First-principles data

[WC] TaZr2W3C3 [P3m1] (remark: doubtful: it includes the strain energy of another functional's geometry): enthalpy of formation = -0.38 eV/atom